1. monoclinic LuSbBr6 (C2): HSE06+D3 softest optical mode frequency at q = 0 (negative if unstable) 36.05 cm-1